Computed values

| Crystal | System | Functional | Cu-NH3 bond order (Wiberg) | Wiberg bond order of the Cu–hydroxide bond | Smallest Cu–O(water) Wiberg bond index (WBI) | WBI_max(Cu–OH₂) |
|---|---|---|---|---|---|---|
| aqueous [Cu(NH3)(OH)(H2O)3]⁺ | square pyramidal, doublet | ωB97M-V/SMD//B3LYP-D4 with no outer waters | 0.26 | 0.35 | 0.06 | 0.14 |